Compound; Symmetry; Theory; ε∞; min. optical phonon freq. (Γ point) [1/cm]; Highest zone-centre phonon wavenumber with the longitudinal-optical (LO) correction [1/cm]
Li2CaSiO4; I-42m; r²SCANh; 2.83; 196; 1016